Calculated properties

orthorhombic La2PtGa3 [#44]; DFT-PBEsol; volume per atom: 22.8 Å^3/atom
Ag5In [R32]; DFT (LDA); volume per atom: 16.7 Å^3/atom